DFT results

We ran DFT (r2SCAN) on Cu2ZnSiTe2Se2 (Fmm2) and found that its largest longitudinal piezoelectric stress constant is 0.12 C/m2, its maximum longitudinal piezoelectric coefficient d33* is 1.4 pC/N, its maximum shear piezoelectric response d_shear is 2.3 pC/N, its absolute hydrostatic piezoelectric constant dh is 0.5 pC/N, its piezoelectric voltage constant g33 maximized over crystal orientation is 12.6 mV m/N and its max. thickness-mode k² is 0.1 %. We ran DFT (r2SCAN) on CdZn4Se5 (I-4m2) and found that its largest longitudinal piezoelectric stress constant is 0.07 C/m2, its maximum longitudinal piezoelectric coefficient d33* is 1.0 pC/N, its maximum shear piezoelectric response d_shear is 2.1 pC/N, its absolute hydrostatic piezoelectric constant dh is 0.0 pC/N, its piezoelectric voltage constant g33 maximized over crystal orientation is 11.1 mV m/N and its max. thickness-mode k² is 0.0 %. We ran DFT (r2SCAN) on Ti3TeO8 (P1) and found that its largest longitudinal piezoelectric stress constant is 0.37 C/m2, its maximum longitudinal piezoelectric coefficient d33* is 15.6 pC/N, its maximum shear piezoelectric response d_shear is 15.2 pC/N, its absolute hydrostatic piezoelectric constant dh is 28.3 pC/N, its piezoelectric voltage constant g33 maximized over crystal orientation is 260 mV m/N and its max. thickness-mode k² is 6.6 %. When CaYAl3O7 (P21) is calculated with DFT (r2SCAN), the largest longitudinal piezoelectric stress constant is 0.57 C/m2, the absolute hydrostatic piezoelectric constant dh is 1.2 pC/N, the piezoelectric voltage constant g33 maximized over crystal orientation is 75.0 mV m/N, the max. thickness-mode k² is 1.3 % and the thin-film piezo coefficient e31f (max.) is 1.21 C/m2. When SnGeSiO6 (P312) is calculated with DFT (r2SCAN), the largest longitudinal piezoelectric stress constant is 0.13 C/m2, the maximum longitudinal piezoelectric coefficient d33* is 0.5 pC/N, the maximum shear piezoelectric response d_shear is 1.1 pC/N, the absolute hydrostatic piezoelectric constant dh is 0.0 pC/N, the piezoelectric voltage constant g33 maximized over crystal orientation is 4.8 mV m/N and the max. thickness-mode k² is 0.0 %. When CuIn4AlSe8 (P-42m) is calculated with r²SCAN+rVV10 and r²SCAN, the largest longitudinal piezoelectric stress constant is 0.29 C/m2, the maximum longitudinal piezoelectric coefficient d33* is 5.3 pC/N, the maximum shear piezoelectric response d_shear is 10.0 pC/N, the absolute hydrostatic piezoelectric constant dh is 0.0 pC/N, the piezoelectric voltage constant g33 maximized over crystal orientation is 52.5 mV m/N and the max. thickness-mode k² is 1.1 %. When α-BaAlF5 is calculated with DFT (r2SCAN), the largest longitudinal piezoelectric stress constant is 0.10 C/m2, the maximum longitudinal piezoelectric coefficient d33* is 1.4 pC/N, the maximum shear piezoelectric response d_shear is 4.8 pC/N, the absolute hydrostatic piezoelectric constant dh is 0.0 pC/N, the piezoelectric voltage constant g33 maximized over crystal orientation is 18.3 mV m/N and the max. thickness-mode k² is 0.1 %. We ran r²SCAN+U and HSE06 on MnInTeO6 (Pc) and found that its largest longitudinal piezoelectric stress constant is 0.68 C/m2, its maximum longitudinal piezoelectric coefficient d33* is 5.8 pC/N, its maximum shear piezoelectric response d_shear is 9.2 pC/N, its absolute hydrostatic piezoelectric constant dh is 3.3 pC/N, its piezoelectric voltage constant g33 maximized over crystal orientation is 44.5 mV m/N and its max. thickness-mode k² is 1.1 %. When CsCd(NO2)3 (R3) is calculated with DFT (r2SCAN), the largest longitudinal piezoelectric stress constant is 0.10 C/m2, the maximum longitudinal piezoelectric coefficient d33* is 3.5 pC/N, the maximum shear piezoelectric response d_shear is 6.9 pC/N, the absolute hydrostatic piezoelectric constant dh is 0.9 pC/N, the piezoelectric voltage constant g33 maximized over crystal orientation is 61.5 mV m/N and the max. thickness-mode k² is 0.3 %. When NH4V(HPO3)2 (Cmc21) is calculated with r²SCAN+U+rVV10 and HSE06, the largest longitudinal piezoelectric stress constant is 0.30 C/m2, the maximum longitudinal piezoelectric coefficient d33* is 7.8 pC/N, the maximum shear piezoelectric response d_shear is 15.0 pC/N, the absolute hydrostatic piezoelectric constant dh is 5.6 pC/N, the piezoelectric voltage constant g33 maximized over crystal orientation is 149 mV m/N and the max. thickness-mode k² is 3.6 %. When Li6O(PO4)Br (F-43m) is calculated with DFT (r2SCAN), the largest longitudinal piezoelectric stress constant is 0.63 C/m2, the maximum longitudinal piezoelectric coefficient d33* is 8.2 pC/N, the maximum shear piezoelectric response d_shear is 14.1 pC/N, the absolute hydrostatic piezoelectric constant dh is 0.0 pC/N, the piezoelectric voltage constant g33 maximized over crystal orientation is 90.0 mV m/N and the max. thickness-mode k² is 4.0 %. When Ga4SnSe7 (Pc) is calculated with r²SCAN+rVV10 and r²SCAN, the largest longitudinal piezoelectric stress constant is 0.11 C/m2, the maximum longitudinal piezoelectric coefficient d33* is 5.4 pC/N, the maximum shear piezoelectric response d_shear is 9.8 pC/N, the absolute hydrostatic piezoelectric constant dh is 1.2 pC/N, the piezoelectric voltage constant g33 maximized over crystal orientation is 28.7 mV m/N and the max. thickness-mode k² is 0.1 %. We ran DFT (r2SCAN) on La2NTeF (I-4m2) and found that its largest longitudinal piezoelectric stress constant is 0.42 C/m2, its maximum longitudinal piezoelectric coefficient d33* is 12.6 pC/N, its maximum shear piezoelectric response d_shear is 34.1 pC/N, its absolute hydrostatic piezoelectric constant dh is 0.0 pC/N, its piezoelectric voltage constant g33 maximized over crystal orientation is 42.9 mV m/N and its max. thickness-mode k² is 0.5 %. We ran DFT (r2SCAN) on Be2Ge2As3P (C2) and found that its largest longitudinal piezoelectric stress constant is 0.19 C/m2, its maximum longitudinal piezoelectric coefficient d33* is 1.2 pC/N, its maximum shear piezoelectric response d_shear is 2.0 pC/N, its absolute hydrostatic piezoelectric constant dh is 0.4 pC/N, its piezoelectric voltage constant g33 maximized over crystal orientation is 11.8 mV m/N and its max. thickness-mode k² is 0.2 %. When LaGaSe2 (Pm) is calculated with r²SCAN+rVV10 and r²SCAN, the largest longitudinal piezoelectric stress constant is 0.55 C/m2, the maximum longitudinal piezoelectric coefficient d33* is 7.9 pC/N, the maximum shear piezoelectric response d_shear is 15.3 pC/N, the absolute hydrostatic piezoelectric constant dh is 0.2 pC/N, the piezoelectric voltage constant g33 maximized over crystal orientation is 46.8 mV m/N and the max. thickness-mode k² is 1.2 %. When InGa2F9 (P321) is calculated with DFT (r2SCAN), the largest longitudinal piezoelectric stress constant is 0.31 C/m2, the maximum longitudinal piezoelectric coefficient d33* is 3.8 pC/N, the maximum shear piezoelectric response d_shear is 7.7 pC/N, the absolute hydrostatic piezoelectric constant dh is 0.0 pC/N, the piezoelectric voltage constant g33 maximized over crystal orientation is 72.6 mV m/N and the max. thickness-mode k² is 3.8 %. When CaNi3(CO3)4 (R32) is calculated with r²SCAN+U and HSE06, the largest longitudinal piezoelectric stress constant is 0.41 C/m2, the maximum longitudinal piezoelectric coefficient d33* is 5.2 pC/N, the maximum shear piezoelectric response d_shear is 12.6 pC/N, the absolute hydrostatic piezoelectric constant dh is 0.0 pC/N, the piezoelectric voltage constant g33 maximized over crystal orientation is 70.2 mV m/N and the max. thickness-mode k² is 1.0 %. We ran r²SCAN+rVV10 and r²SCAN on YInSe2 (R3m) and found that its largest longitudinal piezoelectric stress constant is 0.69 C/m2, its maximum longitudinal piezoelectric coefficient d33* is 12.6 pC/N, its maximum shear piezoelectric response d_shear is 19.8 pC/N, its absolute hydrostatic piezoelectric constant dh is 15.5 pC/N, its piezoelectric voltage constant g33 maximized over crystal orientation is 47.3 mV m/N and its max. thickness-mode k² is 2.4 %. We ran r²SCAN+U and PBEsol+U on CaFeTeO6 (P312) and found that its largest longitudinal piezoelectric stress constant is 0.50 C/m2, its maximum longitudinal piezoelectric coefficient d33* is 5.0 pC/N, its maximum shear piezoelectric response d_shear is 10.6 pC/N, its absolute hydrostatic piezoelectric constant dh is 0.0 pC/N, its piezoelectric voltage constant g33 maximized over crystal orientation is 32.7 mV m/N and its max. thickness-mode k² is 0.7 %. We ran PBEsol+U on PtCrTaO6 (P42nm) and found that its largest longitudinal piezoelectric stress constant is 0.60 C/m2, its maximum longitudinal piezoelectric coefficient d33* is 1.5 pC/N, its maximum shear piezoelectric response d_shear is 1.2 pC/N, its absolute hydrostatic piezoelectric constant dh is 1.2 pC/N, its piezoelectric voltage constant g33 maximized over crystal orientation is 9.0 mV m/N and its max. thickness-mode k² is 0.5 %. We ran r²SCAN+U and HSE06 on InCr(BF4)F2 (P1) and found that its largest longitudinal piezoelectric stress constant is 0.47 C/m2, its maximum longitudinal piezoelectric coefficient d33* is 31.6 pC/N, its maximum shear piezoelectric response d_shear is 65.5 pC/N, its absolute hydrostatic piezoelectric constant dh is 21.6 pC/N, its piezoelectric voltage constant g33 maximized over crystal orientation is 426 mV m/N and its max. thickness-mode k² is 13.1 %. When CuAl2AsSe2 (I-4m2) is calculated with DFT (r2SCAN), the largest longitudinal piezoelectric stress constant is 0.01 C/m2, the maximum longitudinal piezoelectric coefficient d33* is 0.2 pC/N, the maximum shear piezoelectric response d_shear is 0.3 pC/N, the absolute hydrostatic piezoelectric constant dh is 0.0 pC/N, the piezoelectric voltage constant g33 maximized over crystal orientation is 1.8 mV m/N and the max. thickness-mode k² is 0.0 %. When ZnTiAs2O6 (Cm) is calculated with DFT (r2SCAN), the largest longitudinal piezoelectric stress constant is 1.40 C/m2, the maximum longitudinal piezoelectric coefficient d33* is 37.0 pC/N, the maximum shear piezoelectric response d_shear is 77.4 pC/N, the absolute hydrostatic piezoelectric constant dh is 14.1 pC/N, the piezoelectric voltage constant g33 maximized over crystal orientation is 262 mV m/N and the max. thickness-mode k² is 17.6 %. When Gd5V2O12 (C2) is calculated with r²SCAN+U and HSE06, the largest longitudinal piezoelectric stress constant is 1.11 C/m2, the maximum longitudinal piezoelectric coefficient d33* is 4.9 pC/N, the maximum shear piezoelectric response d_shear is 5.1 pC/N, the absolute hydrostatic piezoelectric constant dh is 4.2 pC/N, the piezoelectric voltage constant g33 maximized over crystal orientation is 28.9 mV m/N and the max. thickness-mode k² is 3.0 %. When YBiTe3 (R3m) is calculated with r²SCAN+rVV10 and r²SCAN, the largest longitudinal piezoelectric stress constant is 0.94 C/m2, the maximum longitudinal piezoelectric coefficient d33* is 19.6 pC/N, the maximum shear piezoelectric response d_shear is 21.4 pC/N, the absolute hydrostatic piezoelectric constant dh is 23.4 pC/N, the piezoelectric voltage constant g33 maximized over crystal orientation is 124 mV m/N and the max. thickness-mode k² is 11.9 %. When CoMnP2O7 (P1) is calculated with r²SCAN+U and HSE06, the largest longitudinal piezoelectric stress constant is 0.65 C/m2, the maximum longitudinal piezoelectric coefficient d33* is 10.2 pC/N, the maximum shear piezoelectric response d_shear is 19.8 pC/N, the absolute hydrostatic piezoelectric constant dh is 2.2 pC/N, the piezoelectric voltage constant g33 maximized over crystal orientation is 101 mV m/N and the max. thickness-mode k² is 2.2 %. When half-Heusler VRuSb (F-43m) is calculated with DFT (r2SCAN), the largest longitudinal piezoelectric stress constant is 3.02 C/m2, the maximum longitudinal piezoelectric coefficient d33* is 30.0 pC/N, the maximum shear piezoelectric response d_shear is 52.0 pC/N, the absolute hydrostatic piezoelectric constant dh is 0.0 pC/N, the piezoelectric voltage constant g33 maximized over crystal orientation is 53.0 mV m/N and the max. thickness-mode k² is 8.0 %. We ran DFT (r2SCAN) on HgP2 (Pna21) and found that its largest longitudinal piezoelectric stress constant is 0.10 C/m2, its maximum longitudinal piezoelectric coefficient d33* is 1.3 pC/N, its maximum shear piezoelectric response d_shear is 2.7 pC/N, its absolute hydrostatic piezoelectric constant dh is 3.1 pC/N, its piezoelectric voltage constant g33 maximized over crystal orientation is 10.5 mV m/N and its max. thickness-mode k² is 0.1 %. When Cu2ZrF8 (I222) is calculated with r²SCAN and HSE06, the largest longitudinal piezoelectric stress constant is 0.05 C/m2, the maximum longitudinal piezoelectric coefficient d33* is 0.7 pC/N, the maximum shear piezoelectric response d_shear is 2.5 pC/N, the absolute hydrostatic piezoelectric constant dh is 0.0 pC/N, the piezoelectric voltage constant g33 maximized over crystal orientation is 10.4 mV m/N and the max. thickness-mode k² is 0.0 %. We ran DFT (r2SCAN) on SrCa3Sn4O12 (Pm) and found that its largest longitudinal piezoelectric stress constant is 0.19 C/m2, its maximum longitudinal piezoelectric coefficient d33* is 1.0 pC/N, its maximum shear piezoelectric response d_shear is 2.2 pC/N, its absolute hydrostatic piezoelectric constant dh is 0.2 pC/N, its piezoelectric voltage constant g33 maximized over crystal orientation is 7.3 mV m/N and its max. thickness-mode k² is 0.1 %. We ran DFT (r2SCAN) on orthorhombic MgGeN2 and found that its largest longitudinal piezoelectric stress constant is 1.25 C/m2, its maximum longitudinal piezoelectric coefficient d33* is 6.1 pC/N, its maximum shear piezoelectric response d_shear is 8.2 pC/N, its absolute hydrostatic piezoelectric constant dh is 0.6 pC/N, its piezoelectric voltage constant g33 maximized over crystal orientation is 64.5 mV m/N and its max. thickness-mode k² is 6.1 %. We ran DFT (r2SCAN) on PtSi3As2 (P1) and found that its largest longitudinal piezoelectric stress constant is 0.53 C/m2, its maximum longitudinal piezoelectric coefficient d33* is 2.6 pC/N, its maximum shear piezoelectric response d_shear is 4.1 pC/N, its absolute hydrostatic piezoelectric constant dh is 0.8 pC/N, its piezoelectric voltage constant g33 maximized over crystal orientation is 13.7 mV m/N and its max. thickness-mode k² is 0.6 %.